Computed values

Ca6Cu6As3PSb2 (P-6, No. 174) by N12 (remark: doubtful: it includes the strain energy of another functional's geometry) -> energy of mixing from Ca3Cu3As2Sb and Ca3Cu3P2Sb in the P-62m structure 1.080 meV/atom